Simulation summary

amorphous InGaZnO4 with a low mass density of 5.53 g cm⁻³, O atom (neighbours Ga at 1.87 Å (which has 4 O), Zn at 1.89 Å (4 O), In at 2.06 Å (5 O); 3.23 Å from the defect) at an O vacancy (charge 0; the missing O was bonded to 1 Ga and 3 Zn; nearest metals Zn at 1.7 Å, Ga at 1.8 Å, Zn at 2.2 Å, Zn at 3.3 Å and Zn at 3.5 Å) by LAK on r2SCAN geometries (remark: such values missed their lab check; a learned potential made the glass) -> ¹⁷O QCC (C_Q) 3.27 MHz, quadrupolar asymmetry 0.34